DFT results

Formula, System, Functional, Remark, Zero-point vibrational contribution to the energy of reaction [eV]
clean Si(001)-(2×1) apart from the reaction site, "reaction SiCl3* → SiCl2* + Cl* (decomposition of an adsorbed fragment; the group's Cl moves to a surface Si atom that is two bonds from its site, and its Si atom bonds to a surface Si atom that is two bonds from its site) at the two atoms of one dimer (Si-SiCl3 and Si-Cl), surface supercell of 2.36 nm²", r²SCAN+rVV10, "a state with two lone dangling bonds may have a lower, spin-polarized form", 0.01